First-principles data

At the r2SCAN with HSE06 band edges level, As vacancy in GaAl3As4 (space group P-43m) (remark: further charges may be stable) shows a zero phonon line (hole capture at charge -1) of 1.00 eV, a relaxation energy (hole capture at charge -1) of 0.41 eV, a mean phonon energy (hole capture at charge -1) of 22 meV, a lower bound on the Huang Rhys factor (hole capture at charge -1) of 18.4, a classical barrier to nonradiative capture (hole capture at charge -1) of 0.21 eV and an emission peak if radiative (hole capture at charge -1) of 0.59 eV.